[PBEsol on HSE06 geometries] Si2N2O [Cmc2_1], Sc at the Si position, Q = +1, S = 1, ~C1: total nitrogen spin population = 1.76 electrons, total oxygen spin population = 0.25 electrons, total scandium spin population = -0.01 electrons, total silicon spin population = 0.01 electrons